- P-doped InAs (F-43m, 6.25% of As sites substituted, 1.1×10²¹ cm⁻³), periodic array of neutral dopants, at the undoped r2SCAN+rVV10 lattice: r2SCAN meta-GGA (remark: not checked against measurements) mean normal strain (εxx + εyy + εzz)/3 on freeing the cell -0.208 %, solute lattice expansion coefficient (linear strain per solute number density) -1.87 Å^3, calculated shift in band-gap energy when only the dopants' lattice strain is included 0.034 eV
- 1.56 at.% Ga-substituted Si (Fd-3m, impurity density 7.7×10²⁰ cm⁻³), periodic array of neutral dopants, at the undoped r2SCAN lattice: r2SCAN meta-GGA mean normal strain (εxx + εyy + εzz)/3 on freeing the cell 0.071 %, solute lattice expansion coefficient (linear strain per solute number density) 0.92 Å^3
- R3m-phase InGaZnO4 doped on the In site at Ta/(Ta + In) = 25 at.% (3.1×10²¹ Ta atoms/cm³), crystal with Ga and Zn in separate layers, periodic array of neutral dopants, at the undoped r2SCAN lattice: r2SCAN meta-GGA (remark: not checked against measurements) mean normal strain (εxx + εyy + εzz)/3 on freeing the cell 0.346 %, lattice strain Δc/c₀ at zero stress 0.057 %, relative change in lattice parameter perpendicular to c at zero stress 0.490 %, solute lattice expansion coefficient (linear strain per solute number density) 1.13 Å^3, calculated shift in band-gap energy when only the dopants' lattice strain is included -0.033 eV
- 0.781 at.% In-substituted Ge (Fd-3m, impurity density 3.4×10²⁰ cm⁻³), periodic array of neutral dopants, at the undoped r2SCAN lattice: r2SCAN meta-GGA mean normal strain (εxx + εyy + εzz)/3 on freeing the cell 0.127 %, solute lattice expansion coefficient (linear strain per solute number density) 3.71 Å^3
- 4H-SiC (P63mc) with N on 2.08% of the Si sites (1.0×10²¹ cm⁻³), periodic array of neutral dopants, site beside 4 C (hexagonal), at the undoped r2SCAN lattice, site symmetry 3m: r2SCAN meta-GGA (remark: not checked against measurements; another form is close in energy, and other methods may prefer it) mean normal strain (εxx + εyy + εzz)/3 on freeing the cell -0.178 %, lattice strain Δc/c₀ at zero stress 0.258 %, relative change in lattice parameter perpendicular to c at zero stress -0.396 %, solute lattice expansion coefficient (linear strain per solute number density) -1.76 Å^3, calculated shift in band-gap energy when only the dopants' lattice strain is included -0.034 eV
- 2H-WS2 (P63/mmc) with P on 1.56% of the S sites (5.7×10²⁰ cm⁻³), bulk layered crystal, periodic array of neutral dopants, at the undoped r2SCAN+rVV10 lattice: r²SCAN+rVV10 (remark: not checked against measurements) mean normal strain (εxx + εyy + εzz)/3 on freeing the cell -0.136 %, lattice strain Δc/c₀ at zero stress -0.689 %, relative change in lattice parameter perpendicular to c at zero stress 0.141 %, solute lattice expansion coefficient (linear strain per solute number density) -2.36 Å^3, calculated shift in band-gap energy when only the dopants' lattice strain is included -0.038 eV
- InGaZnO4:Al (R3m) at a doping concentration of 7.7×10²⁰ cm⁻³ (6.25% of Zn replaced), crystal with Ga and Zn in separate layers, periodic array of neutral dopants, at the undoped r2SCAN lattice: r2SCAN meta-GGA (remark: not checked against measurements) mean normal strain (εxx + εyy + εzz)/3 on freeing the cell 0.010 %, lattice strain Δc/c₀ at zero stress -0.060 %, relative change in lattice parameter perpendicular to c at zero stress 0.046 %, solute lattice expansion coefficient (linear strain per solute number density) 0.14 Å^3, calculated shift in band-gap energy when only the dopants' lattice strain is included 0.001 eV
- P6₃mc phase of ZnO with 2.08% of its zinc atoms replaced by silicon (8.8×10²⁰ cm⁻³), periodic array of neutral dopants, at the undoped r2SCAN lattice: r2SCAN meta-GGA (remark: not checked against measurements) mean normal strain (εxx + εyy + εzz)/3 on freeing the cell 0.095 %, lattice strain Δc/c₀ at zero stress 0.269 %, relative change in lattice parameter perpendicular to c at zero stress 0.008 %, solute lattice expansion coefficient (linear strain per solute number density) 1.08 Å^3, calculated shift in band-gap energy when only the dopants' lattice strain is included -0.007 eV